{"compound": "monoclinic Lu₂AlNbO₇", "space_group": "Cm", "method": "PBEsol", "lowest zone-centre optic mode frequency (negative when imaginary) [cm-1]": 90.21}
{"compound": "PdPt3Si4", "space_group": "P-1", "method": "r²SCAN", "DOS near EF (about ±0.4 eV) [states/eV per atom]": 0.233}
{"compound": "HfZrSe2Te2", "space_group": "Cm", "method": "HSE06+D3(BJ)", "remark": "doubtful", "calculated bandgap [eV]": 0.2}
{"compound": "AmNTe", "space_group": "P4/nmm", "method": "rVV10", "ρ [g/cm³]": 10.13, "average nearest-neighbour interatomic distance [Å]": 2.641, "a [Å]": 3.995, "average Am-site bond length (4 nearest neighbors) [Å]": 2.284}
{"compound": "orthorhombic Cu₂CdHfSe₄", "space_group": "Aem2", "method": "SevenNet-0 (machine-learned potential)", "V/N [Å3/atom]": 25}
{"compound": "Ta9S8", "space_group": "P1", "method": "PET-OMat-S (machine-learned potential)", "lowest zone-centre optic mode frequency (negative when imaginary) [cm-1]": 90.62}
{"compound": "tetragonal SrCuSeF", "space_group": "P4/nmm", "method": "PBEsol", "me* [m₀]": 0.24}
{"compound": "PtGe2SSe2", "space_group": "P3m1", "method": "PET-MAD-S 1.6 (machine-learned potential)", "remark": "without LO-TO splitting", "highest optical phonon frequency at Γ [cm-1]": 251}
{"compound": "monoclinic PS₂", "space_group": "C2/m", "method": "r²SCAN+D3(BJ)", "me* [m₀]": 0.48}
{"compound": "Si2C3", "space_group": "C2/m", "method": "PBEsol", "energy at which optical absorption first reaches 10 per micrometre [eV]": 2.400, "power reflection coefficient at 589 nm [%]": 32.90, "index of refraction at 589 nm": 3.667, "absorption index k at 589 nm": 0.278, "index of refraction at 193 nm": 2.922, "absorption index k at 193 nm": 2.359}
{"compound": "tetragonal InCu₂Sb", "space_group": "P4/mmm", "method": "AM05", "remark": "doubtful: it includes the strain energy of another functional's geometry", "ΔEf [eV atom⁻¹]": 0.2}
{"compound": "orthorhombic MgTiCdGa", "space_group": "Pmmm", "method": "vdW-DF2", "V/N [Å3/atom]": 19}
{"compound": "orthorhombic Cs₂SrTe₂", "space_group": "Ibam", "method": "HSE06", "calculated bandgap [eV]": 2.7}
{"compound": "tetragonal GeSnC", "space_group": "I4̄m2", "method": "LDA", "calculated bandgap [eV]": 0.0}
{"compound": "Sr2Pb4O4BrCl3", "space_group": "P1", "system": "-2% biaxial strain in the (001) plane", "method": "HSE06", "calculated bandgap [eV]": 3.2}
{"compound": "Cu2SnP2", "space_group": "P-3m1", "method": "AM05", "remark": "doubtful: it includes the strain energy of another functional's geometry", "ΔEf [eV atom⁻¹]": 0.0}
{"compound": "monoclinic K₂PbCd₂Te₄", "space_group": "C2/m", "method": "MACE-MPA-0+D3(BJ) (machine-learned potential)", "isotropic shear modulus μ (Hill approximation) [GPa]": 10.71, "isotropic Young's modulus in the Voigt–Reuss–Hill (VRH) scheme [GPa]": 27.34, "ν_VRH": 0.276, "longitudinal wave velocity of the polycrystalline aggregate [km/s]": 2.516, "S-wave velocity of the polycrystalline material [km/s]": 1.399, "ΘD (elastic) [K]": 142.6}
{"compound": "orthorhombic HfNb₃Pt₈", "space_group": "Immm", "method": "TM", "calculated bandgap [eV]": 0.0}
{"compound": "hexagonal MgGe₂", "space_group": "P6/mmm", "method": "r²SCAN", "calculated bandgap [eV]": 0.0}
{"compound": "NpH3", "space_group": "P-3m1", "system": "+3.6% biaxial strain in the (0001) plane, other dimensions held", "method": "PBEsol", "remark": "doubtful: the result may have an error that comes from the set-up or the analysis", "maximum site-projected spin moment [μ_B]": 2.862}
{"compound": "monoclinic PdFe₈Pt₃", "space_group": "P2/m", "method": "PBEsol", "remark": "without LO-TO splitting", "highest optical phonon frequency at Γ [cm-1]": 277}
{"compound": "chalcopyrite ZnGeAs2", "space_group": "I-42d", "system": "+1.6% uniaxial strain along [100]", "method": "HSE06", "unit cell dimension c [Å]": 11.15, "ρ [g/cm³]": 5.228, "average nearest-neighbour interatomic distance [Å]": 2.450, "shortest As–neighbor distance in the first coordination shell [Å]": 2.441, "longest As bond length in the first coordination shell [Å]": 2.474, "⟨ε⊥⟩ [%]": -0.482, "measured": "unstrained ZnGeAs2 (chalcopyrite, I-42d): a = 5.67, c = 11.14 Å, density = 5.32 g/cm³"}
{"compound": "trigonal PtNi₃Cu₂", "space_group": "P3̄m1", "method": "r²SCAN", "single-crystal elastic constant C13 [GPa]": 122.4, "single-crystal elastic constant C33 [GPa]": 348.9, "single-crystal elastic constant C44 [GPa]": 65.10, "maximum site-projected spin moment [μ_B]": 0.742, "ν_VRH": 0.319, "longitudinal wave velocity of the polycrystalline aggregate [km/s]": 5.158}
{"compound": "tetragonal Ta₄Zr", "space_group": "I4/m", "method": "SG4", "V/N [Å3/atom]": 19}